Within HSE06 with spin-orbit coupling where it matters, at 300 K, Cu3AuIn4Te8 (P1) is found to have a valence-band DOS effective mass md* from HSE06 of 0.50 m_e.
Within r2SCAN meta-GGA, TaCuGe24Si32P6 (P1) is found to have a shear modulus G of 55 GPa and a Young modulus of 135 GPa.
As measured, CdO (Fm-3m) has a smallest direct gap of 2.3 eV (approximate). Within HSE06 hybrid DFT, rock-salt CdO is found to have a calculated min. direct gap of 2.27 eV.
Within r2SCAN meta-GGA, the (100) surface of Ca3Zr2O7 (Cmc21) is found to have a surface energy γ of 0.97 J/m2.
CdSiAsP (I212121) was studied in r2SCAN+D4, where its V/N equals 22.3 Å³ per atom.
The (111) surface of Cu3AsS4 (P-43m) was studied in r2SCAN meta-GGA, where its NH3 adsorption energy ΔE_ads in the molecular state from r2SCAN equals -0.24 eV.
Cs8Mg4(TeO4)(SeO4)7·24H2O (P1) was studied in r2SCAN meta-GGA, where its E_f equals -1.28 eV/atom.
Measurements on AgInTe2 (I-42d) find a band gap of 1.0 eV (bulk). chalcopyrite AgInTe2 was studied in HSE06 hybrid DFT, where its calculated bandgap equals 0.98 eV.
SrGaAlTe4 (I222) was studied in r2SCAN+rVV10, where its K0 equals 29 GPa.
Within r2SCAN meta-GGA, the (100) surface of Na2MgGeO4 (I-4) (remark: perhaps lowered by a distortion) is found to have a surface energy γ of 1.09 J/m2.
Within G0W0@r2SCAN (with r2SCAN's spin-orbit coupling added), Mg2ZnSeS2 (Cmc21) is found to have a calculated lowest direct G₀W₀ quasiparticle gap including SOC of 4.50 eV and a calculated direct QP gap minus fundamental QP gap (G_0W_0, SOC included) of 0.00 eV.
Ag2MgSnSe4 (I-42m) was studied in an optimally tuned hybrid with spin-orbit coupling, where its calculated bandgap equals 1.32 eV.